DFT results

## InGd$_{3}$O$_{6}$ in #148
DFT (r2SCAN) results
shear elastic modulus: 55 GPa
Young's modulus E: 147 GPa

## Zn$_{2}$CdMgSe$_{4}$ in #82
r2SCAN+rVV10 results
magnetic moment: 0.00 Bohr magnetons per atom

## W$_{18}$RhZn$_{17}$N$_{36}$ in #12
hybrid DFT (HSE06) results
theoretical bandgap energy: 0.84 eV

## Be$_{2}$Th in #191
r2SCAN+rVV10 results
volume per atom: 17.8 Å³/atom

## rock-salt TiN in Fm-3m, (100) surface
DFT (r2SCAN) results
remark: on (100), next to N and Ti
r2SCAN H$_{2}$(g) dissociative chemisorption barrier: 0.81 eV
r2SCAN E$_{act}$ for H$_{2}$_ads dissociation: 0.90 eV
transition-state (TS) energy for H$_{2}$ splitting at the r2SCAN level: 0.81 eV
dissociative chemisorption energy of H$_{2}$ with fragments on neighbouring sites at the r²SCAN level: 0.74 eV

## SnBe$_{16}$Ge$_{15}$As$_{32}$ in #81
r2SCAN, harmonic results
lowest zone-centre optical mode frequency calculated with r2SCAN (negative if imaginary): 72 cm⁻¹
r2SCAN maximum zone-center phonon frequency without the nonanalytic correction: 550 cm⁻¹
lowest cell-doubling phonon frequency (r2SCAN, negative if imaginary): 53 cm⁻¹
largest imaginary phonon frequency (r2SCAN, given as negative, 0 if none): 0 cm⁻¹
highest r2SCAN phonon frequency: 551 cm⁻¹
⟨ω$_{ph}$⟩ (r2SCAN): 262 cm⁻¹

## Ni$_{3}$Fe$_{2}$ in #12
DFT (r2SCAN) results
largest site-resolved magnetic moment: 3.03 Bohr magnetons
saturation magnetization: 1.67 T
abs(P(E$_{F}$)): 59 %
ferromagnetic stabilization energy relative to the lowest competing magnetic order: 88 meV per magnetic atom
observed: Fe0.4Ni0.6 (alloy, Fm-3m): saturation moment per atom 1.45 μB

## Sn$_{16}$Cd$_{8}$Be$_{8}$SbP$_{31}$ in #1
r2SCANh results
magnetic moment: 0.00 Bohr magnetons per atom

## Hf2ZrN4 in Pnma
DFT (r2SCAN) results
crystal density: 10.29 g/cm^3
ΔE vs. competing phases: 56 meV/atom
cohesion energy: 7.17 eV per atom

## SnZnK$_{2}$Te$_{4}$ in #121
r2SCAN+rVV10 results
shear elastic modulus: 14 GPa
Young's modulus E: 35 GPa

## CuBiS in #1
DFT (r2SCAN) results
E$_{f}$: -0.17 eV per atom

## Hg$_{2}$SeS in #115
DFT (r2SCAN) results
shear elastic modulus: 13 GPa
Young's modulus E: 35 GPa